Simulation summary

overall ALD reaction Mo(CH2CHCHCH2)3(g) + 8 O3(g) → Mo(s) + 12 CO2(g) + 9 H2(g) by optB88-vdW//rev-vdW-DF2 (remark: this method missed its lab check, putting depositions too far uphill) => electronic reaction energy ΔE_r -59.47 eV, reaction Gibbs energy at 200 °C with all gaseous species at partial pressures of 1 bar -67.95 eV, reaction Gibbs energy at 300 °C with all gaseous species at partial pressures of 1 bar -69.47 eV, reaction Gibbs energy at 400 °C with all gaseous species at partial pressures of 1 bar -70.99 eV